First-principles data

| crystal | space group | system | method | remark | formation energy [eV] |
|---|---|---|---|---|---|
| Mg2Al2S2Se3 | - | neutral Se vacancy (3-fold site) in a sheet, 36-atom cell, from the pure elements | MACE-MPA-0+D3(BJ) (machine-learned potential) | - | 4.0 |
| Pd₄Ti | I4/m | neutral titanium on the palladium site, palladium-rich, 30 atoms/cell | BEEF-vdW | doubtful: it includes the strain energy of another functional's geometry | 1.4 |
| GaTi | P-1 | neutral hydrogen interstitial, titanium-rich, 32 atoms/cell | r2SCAN | - | -0.5 |
| NbTaN₂ | P-62m | neutral tantalum vacancy (site 2 of 2), 36-atom supercell, elemental reference states | PBEsol | - | 3.7 |
| Ti₃CAsN | P-3m1 | neutral nitrogen on the arsenic site, 48-atom supercell, elemental reference states | PBEsol | - | 0.6 |
| SnTi₂PbO₆ | Amm2 | neutral tin self-interstitial, 30-atom supercell, elemental reference states | HSE06 | doubtful: it includes the strain energy of another functional's geometry | 6.4 |
| Zn₅CdS₆ | R3 | neutral hydrogen interstitial, 24-atom supercell, elemental reference states | r2SCAN | - | 2.3 |
| K2AcBiSe4 | P2/m | neutral Se interstitial, 32-atom cell, from the pure elements | r2SCAN+D3(BJ)-ATM | doubtful: it includes the strain energy of another functional's geometry | 0.5 |